With r2SCAN+rVV10, we obtain for the reaction O-H* + Ru(tmm)(CO)3 → O-Ru(CO)3(tmm·H)* (Ru(tmm)(CO)3 = tricarbonyl(trimethylenemethane)ruthenium) at a full inhibitor layer of benzotriazole (bound by benzotriazole + OH* → C6H4N3* + H2O; 2.1 per nm²), less one molecule per cell, on amorphous SiO2 with 4.1 OH per nm² (1.45 nm² cell) (remark: one patch of a glass that a learned potential made; the reference layer relaxed to a lower form; the slab has a lower form) a reacting H-C distance at the transition state of 1.97 Å, a reacting Ru-O distance at the transition state of 2.69 Å, a reacting O-H distance at the transition state of 0.98 Å and a reacting Ru-C distance at the transition state of 3.13 Å.